Computed values

Mo (Im-3m), substitutional-interstitial Cu-H pair (Cu on the Mo site), periodic simulation cell of 108 sites by r²SCAN (remark: not checked against measurements) => maximum binding energy among the configurations examined (attraction positive) 0.405 eV